Computed values

Crystal & Space group & Functional & Formation energy [eV per atom] \\
\hline
VNbO$_{4}$ & C2/m, #12 & r2SCAN+U & -2.8 \\